the reaction cyclo[C(CHCH3)CHCHCHCHCH]* + O* → cyclo[C(CHCH2)CHCHCHCHCH]* + OH* on Mo(110) by harmonic transition-state theory on rev-vdW-DF2 (remark: this method missed its lab check on barriers) => log₁₀(k<sub>1</sub>/s⁻¹), forward step, per site with θ = 1 for each adsorbed reactant, T = 200 °C 2.2, log₁₀(k<sub>1</sub>/s⁻¹), forward step, per site with θ = 1 for each adsorbed reactant, T = 300 °C 4.1, log₁₀(k<sub>1</sub>/s⁻¹), forward step, per site with θ = 1 for each adsorbed reactant, T = 400 °C 5.4, log10 of the site-normalized backward rate constant in s⁻¹ at unit coverages, 300 °C 7.9
dissociation of adsorbed AlH<sub>3</sub>F into adsorbed AlH<sub>3</sub> and F on Ru(0001) by harmonic transition-state theory on RPBE//rev-vdW-DF2 => log10 of the rate constant of the forward reaction in s⁻¹ at 200 °C -9.8, log10 of the rate constant of the forward reaction in s⁻¹ at 300 °C -5.8, log10 of the rate constant of the forward reaction in s⁻¹ at 400 °C -3.0, log10 of the site-normalized backward rate constant in s⁻¹ at unit coverages, 300 °C 11.3